Computed values

HSE06@PBE run on CdZnF4 (Cmmm) finished: calculated direct band gap = 5.346 eV
PBEsol run on Li3CuC2O6 (C2/m), at 12 GPa finished: calculated direct band gap = 1.222 eV